First-principles data

With r2SCAN+rVV10, we obtain for the reaction H2S(g) → SH* + H* (dissociative adsorption; SH goes to the Ga atom and H to the P atom) at two bonded surface atoms (bare Ga and bare P) on pristine GaP(110) (1.25 nm² cell) (remark: charges from the smooth valence density) a net Bader charge on the gas-derived atoms at the transition state of -0.20 e and a q_Bader of the atoms that came from the gas, with the products adsorbed of -0.88 e.